Simulation summary

Pb5Te4I [I4/m], (001) surface; r2SCAN; surface energy 0.18 J m-2
Pb3SbTe2 [P-3m1], (01-12) surface; r²SCAN+rVV10; surface energy 0.35 J m-2
IrTa2B2 [P4/mbm], (301) surface; r2SCAN; surface energy 3.11 J m-2
Mo2Nb3B12 [R-3m], (01-18) surface; r2SCAN; surface energy 2.65 J m-2
Sb2TeS2 [Pnma], (201) surface; r²SCAN+D4; surface energy 0.20 J m-2
Tl4SrPbTi2S8 [P2], (110) surface; r²SCAN+rVV10; surface energy 0.31 J m-2
BiRhHf [P6_3mc], (10-13) surface; r²SCAN+rVV10; surface energy 0.84 J m-2
Sr5P3H [P6_3/mcm], (10-12) surface; r²SCAN+rVV10; surface energy 0.80 J m-2
chalcopyrite SnZnP2, (100) surface; r2SCAN; surface energy 0.83 J m-2
RuTiSi [Pnma], (210) surface; r2SCAN; surface energy 2.28 J m-2
Sc2SbBr2 [P-3m1], (0001) surface; r2SCAN; surface energy 0.02 J m-2
In2Zn4As3I5 [Cmm2], (001) surface; r²SCAN+rVV10; surface energy 0.12 J m-2